First-principles data

crystal & symmetry & system & functional & result \\
\hline
orthorhombic GaInAl2Te4 & #23 & - & GGA-PBE & formation energy -0.24 eV/atom \\
trigonal InBNSb & #156 & Si substitutional on N (Si_{N}), 11.1% Si-doped, at a (0001) biaxial strain of -1.2% (ordered structure's axes) & GGA-PBEsol & density of states within about 0.4 eV of the Fermi level 0.145 states/eV per atom \\